DFT results

compound, case, theory, remark, result
a-Ga-Zn-O (cation ratio Ga:Zn = 5:1), hydroxyl's O at interstitial H (charge +1), HSE06 on r2SCAN geometries, such values missed their lab check; a learned potential made the glass; some sites include a lasting rearrangement of the glass, site-averaged magnitude of C_Q for ¹⁷O coordinated to 1 Ga and 1 Zn (4 sites) 6.55 MHz
a-InGaZnO4 cooled at a rate of 3 × 10¹² K/s, O atom (of those within 4 Å) whose 1s level changes most at an O vacancy (charge +2), LAK on r2SCAN geometries, such values missed their lab check; a learned potential made the glass; some sites aren't minima in HSE06; some sites include a lasting rearrangement of the glass, "average magnitude of C_Q = e²qQ/h for ¹⁷O across 38 sites 3.60 MHz; minimum absolute nuclear quadrupole coupling constant C_Q of oxygen-17 among 38 sites 1.39 MHz; max abs(C_Q) of ¹⁷O over 38 sites 6.43 MHz; spread (1 s.d.) in the absolute value of the nuclear quadrupole coupling constant C_Q of ¹⁷O among 38 sites 1.27 MHz; site-averaged magnitude of C_Q for ¹⁷O coordinated to 2 In and 2 Ga (4 sites) 2.48 MHz; mean abs(C_Q) of ¹⁷O over 5 sites coordinated by 2 In, 1 Ga and 1 Zn 2.70 MHz"